Computed values

Cu2GeTeS2 in Cc
functional: r2SCAN
magnetic moment: 0.0 Bohr magnetons per atom

Ga2SiSe in I-42d
functional: r2SCAN
calculated minimum direct band gap: 1.50 eV

Rh2LaGe in Cmcm, (010) facet
functional: the study of adsorption in the RPA (on RPBE's orbitals and structures)
RPA site-preference energy of CO (top minus best other site): -0.39 eV

Co8Pt in I4/mmm, (301) surface
functional: r²SCAN+rVV10
work function Φ: 5.1 eV

TiTe3 in P21/m
functional: optB86b-vdW
crystallographic density D_x: 6.66 g/cm³
signed distance to the hull of all other phases (positive above): 24 meV atom⁻¹
total DOS at the Fermi energy: 0.39 per eV per atom

Sc4SeS2 in R-3m, (10-17) facet
functional: r2SCAN
r2SCAN E_ads(NH3, molecular): -1.00 eV

V3Ti2Li3O10 in P-1
functional: r²SCAN+U
crystallographic density D_x: 3.91 g/cm³
signed distance to the hull of all other phases (positive above): 45 meV atom⁻¹

1T-ZrS2, (0001) facet, slab: large
functional: the study of adsorption in HSE06 (starting from r²SCAN's structures)
N adsorption energy (HSE06): 1.83 eV

Al15Ca2Ba2 in R-3m, (01-12) facet
functional: r2SCAN
work function Φ: 3.3 eV

Bi3AsSe3 in P21/m, (10-1) facet
functional: r2SCAN
E_surf: 0.2 J m-2

TlPdEr in P-62m, (30-32) facet
functional: r2SCAN
E_surf: 1.1 J m-2

GaKH4P4O14 in P-1
functional: r²SCAN+rVV10
bulk modulus: 43 GPa